single copper adatom on Ru(0001) whose surface layer is a quarter Ag
functional: transition-state theory on r2SCAN+rVV10 with PBEsol's prefactor
remark: not checked against measurements; the slab's magnetism may be an artefact; the added element's arrangement is assumed
surface-diffusion hop rate per path, lowest-barrier direction, 25 °C: 41000 s⁻¹
surface-diffusion hop rate per path, lowest-barrier direction, 100 °C: 1.5e+06 s⁻¹
surface-diffusion hop rate per path, lowest-barrier direction, 250 °C: 8.6e+07 s⁻¹
surface-diffusion hop rate per path, lowest-barrier direction, 400 °C: 8.2e+08 s⁻¹

amorphous Ga-Zn-O with Ga:Zn = 5:1, O atom (bonded to 3 Ga at 1.88 to 1.96 Å), quenched sample no. 2, free of defects
functional: DFT (r2SCAN)
remark: such values missed their lab check; a learned potential made the glass
¹⁷O quadrupolar coupling constant C_Q: 6.06 MHz
electric field gradient asymmetry parameter: 0.33